Calculated properties

| compound | symmetry | method | remark | mean lattice thermal conductivity at 300 K [W/(m K)] | lattice thermal conductivity across the c axis at 300 K [W/(m K)] | lattice thermal conductivity along the c axis at 300 K [W/(m K)] | mean lattice thermal conductivity at 300 K with a single isotope of each element [W/(m K)] |
|---|---|---|---|---|---|---|---|
| InGaAl2Sb4 | P-42m, no. 111 | PET-OMat-S+D3(BJ) (machine-learned potential) | doubtful | 13.32 | 13.42 | 13.11 | 13.43 |